Calculated properties

At the PET-OMAD-S (machine-learned potential) level, K2CdCl4 in C2/m, no. 12 shows a volume of 26.7 Å3/atom.
According to hybrid DFT (HSE06), NaSe3 in Imm2 has a volume of 27.5 Å3/atom.
According to SevenNet-l3i5 (machine-learned potential), NbB4 in P6_3/mmc, no. 194 has a volume of 9.1 Å3/atom.
According to PET-OMat-S (machine-learned potential), RuRhPt2Al4 in P4mm, no. 99 has a volume of 14.1 Å3/atom.